DFT results

CsLaSnBr6 [P312, trigonal]
functional: r2SCAN+rVV10
nearest neighbours (La–Br): 2.95 Å
nearest neighbours (Sn–Br): 2.97 Å
nearest neighbours (Cs–Br): 3.56 Å

C$_{20}$H$_{36}$I$_{2}$N$_{4}$NiO$_{2}$ [No. 2]
functional: r2SCAN+rVV10
mean Bader basin volume (N): 10.8 Å³
mean Bader basin volume (H): 6.7 Å³
mean Bader basin volume (Ni): 14.1 Å³
mean Bader basin volume (C): 8.7 Å³
mean Bader basin volume (O): 13.5 Å³
mean Bader basin volume (I): 47.6 Å³